DFT results

Calculations on a Si atom (in a molecule with no bond to the surface; bonded to 3 Cl and Si; one of 2 alike) of intact adsorbed Si2Cl6 on pristine Ir(111) (adsorption density 0.98 nm⁻²) with r2SCAN on r2SCAN+rVV10 geometries (remark: at best metastable, as a reacted form is lower; a charge-transfer final state, so the main line may lie higher) yield a Q_Bader of Si (final state, incl. core-hole charge) of 1.26 e and a Bader electrons gained by the adsorbate upon core-hole creation (overestimates the charge transfer) of 0.54.
With r2SCAN on HSE06 geometries, we obtain for the hafnium-vacancy pair (Hf(Y)–V(Y)) in cubic Y2O3 (Ia-3) (charge -1, spin 1/2, on the Y site with 6 O at a mean 2.28 Å and the Y site with 6 O at a mean 2.28 Å, about C1 symmetry, nucleus: Y with 6 O at 2.21 to 2.37 Å, 2.28 Å from the atom with the most spin) (remark: this charge is never the stable one) a spin density integrated over the atom's Voronoi cell of -0.011 electrons.
With HISS, we obtain for a regular O atom (as a self-trapping site) near the interface of SiO2 on the polar faces of 4H-SiC (depth 1.0 Å from interface 1 into amorphous SiO2, 4H-SiC Si face (0001), site bonded to 2 Si) (remark: one site in one model; shallow levels aren't counted) an equilibrium defect charge for any Fermi-level position in the band gap of 4H-SiC of 0.00 e.
With r2SCAN with a full core hole, we obtain for an O atom (neighbours Ga at 1.84 Å (which has 4 O), In at 2.02 Å (4 O), In at 2.32 Å (6 O)) in a-InGaZnO (In:Ga:Zn = 1:2:1) (defect-free quenched configuration #6, spectral broadening 1 eV, measured ZnO peak used as the energy calibration standard) (remark: not checked against measurements; a learned potential made the glass) an O K-edge absorption intensity at the top of peak 1 of 5 (as a cross section) of 1.24 Mb, an O K-edge XAS peak cross-section (peak 2 of 5) of 0.66 Mb, an absolute height of the 3rd of 5 oxygen K-edge absorption peaks of 0.76 Mb, a photoabsorption cross-section σ at O K-edge peak 4 of 5 of 0.57 Mb and a photoabsorption cross-section σ at O K-edge peak 5 of 5 of 0.45 Mb.
Calculations on As substitutional at the Se site of freestanding single-layer GaSe with dielectric-dependent range-separated hybrid r2SCAN yield a preferred charge state when the Fermi level lies at the middle of the band gap of -1 e, an upper end of the range of stable charges of 1 e and a lowest stable charge state of -1 e.
With harmonic transition-state theory on rev-vdW-DF2, we obtain for the reaction SiOC(CH3)(CHC(CH3)(O))* → acac* + Si* on Sc/Si-terminated ScSi(010) (axes c < a < b) (acac: acetylacetonate) (remark: this method missed its lab check on barriers) a 200 °C forward rate constant, log10(k/s⁻¹) of 11.1, a 300 °C forward rate constant, log10(k/s⁻¹) of 11.5, a 400 °C forward rate constant, log10(k/s⁻¹) of 11.7 and a log10 of the site-normalized backward rate constant in s⁻¹ at unit coverages, 300 °C of 3.5.
Calculations on NbAl3 (I4/mmm) (D0₂₂, ideal shear in the (110)[1-10] system, relaxed (other stresses zero)) with r2SCAN meta-GGA (remark: past the first instability in r2SCAN) yield a minimum eigenvalue of the acoustic tensor at 19.2% shear strain of 17.3 GPa.
With r2SCAN on r2SCAN+rVV10 geometries, we obtain for a C atom (bonded to H and 2 C, and to 3 W of the surface; one of 2 alike) of intact adsorbed MgCp2 on pristine W(110) (adsorption density 0.88 nm⁻²) (remark: partly dissociated, with a bond stretched by over 18%) a C Bader charge (ground state) of -0.44 e, a Q_Bader of C (final state, incl. core-hole charge) of -1.20 e and a Bader electrons gained by the adsorbate upon core-hole creation (overestimates the charge transfer) of 0.80.